Calculated properties

Crystal; Symmetry; Case; Functional; Calculated band gap [eV]; expt.
C3Nb2Ta2; R-3m; -; HSE06 hybrid DFT; 0.00; -
AlGe2La; Cmcm; -; BEEF-vdW; 0.00; -
CoSSe; P213; (001) slab, film thickness 5.6 Å; HSE06 hybrid DFT; 1.46; -
Cl6CsSnY; P312; -; HSE12s; 4.77; -
Au2Mg3Zr; Pmc21; -; DFT (PBEsol); 0.00; -
In2Te; P-3m1; -; HSE12s; 0.00; -
C4HfNZr4; I4/mmm; (110) slab, film thickness 9.3 Å; HSE06 hybrid DFT; 0.00; -
bowieite (rhodium(III) sulfide); -; (010) slab, film thickness 8.9 Å; HSE06 hybrid DFT; 0.60; bulk Rh2S3 (orthorhombic, Pbcn): band gap = 0.8 eV (thermal gap)